Calculations on PbNa2Br4 (space group Cmmm, no. 65) with r2SCAN yield a volume of 32 Å³/atom.